With PBE, we obtain for CoNi4Si10 (C2/m) (+1.5% uniaxial strain along [010]) a longest Si–X distance (X = first-shell neighbor) of 2.717 Å and a mean lateral strain ε_lat of -0.456 %.

With PBEsol, we obtain for Pb3Si5 (Amm2, orthorhombic) a longest Si–X distance (X = first-shell neighbor) of 2.740 Å.

With PBEsol, we obtain for Sn2SiGeO8 (Pmmm) (+1% biaxial strain in the (001) plane) a longest Si–X distance (X = first-shell neighbor) of 1.930 Å and a strain along the (001) plane normal of -0.367 %.

With r2SCAN, we obtain for Ge4Si5C5 (Cm) (-2.4% uniaxial strain along [100]) a longest Si–X distance (X = first-shell neighbor) of 2.321 Å and a mean lateral strain ε_lat of 0.574 %.

Calculations on TiPt2PdSi4 (Pm, monoclinic) (-1.5% biaxial strain in the (001) plane) with r2SCAN yield a longest Si–X distance (X = first-shell neighbor) of 2.704 Å and a strain along the (001) plane normal of 1.461 %.

With PBEsol, we obtain for SiGe (Pmma, orthorhombic) (at 3 GPa) a longest Si–X distance (X = first-shell neighbor) of 2.380 Å and a change in cell volume of -3.340 %.

With PBEsol, we obtain for Si4CGe3 (Amm2, orthorhombic) (-0.8% uniaxial strain along [010]) a longest Si–X distance (X = first-shell neighbor) of 2.308 Å and a mean lateral strain ε_lat of 0.204 %.

Calculations on GeSi2O6 (C222, orthorhombic) (-0.8% biaxial strain in the (010) plane) with PBEsol yield a longest Si–X distance (X = first-shell neighbor) of 1.628 Å and a strain along the (010) plane normal of 1.012 %.

Calculations on PbGe2SiO8 (C2, monoclinic) (+0.5% uniaxial strain along [100]) with PBE yield a longest Si–X distance (X = first-shell neighbor) of 1.649 Å and a mean lateral strain ε_lat of -0.080 %.

Calculations on HfNiSi2 (Pmm2) (at 10 GPa) with PBEsol yield a longest Si–X distance (X = first-shell neighbor) of 2.934 Å and a change in cell volume of -6.011 %.

Calculations on SiSn (Cm, monoclinic) (-2% uniaxial strain along [010]) with PBEsol yield a longest Si–X distance (X = first-shell neighbor) of 2.600 Å and a mean lateral strain ε_lat of 0.500 %.

Calculations on Mg2GeSiN4 (P21, monoclinic) (-0.5% biaxial strain in the (010) plane) with PBEsol yield a longest Si–X distance (X = first-shell neighbor) of 1.763 Å and a strain along the (010) plane normal of 0.319 %.